DFT results

DFT-r2SCAN gives Mg3TeO6 [R-3] an E_form of -2.3 eV atom⁻¹.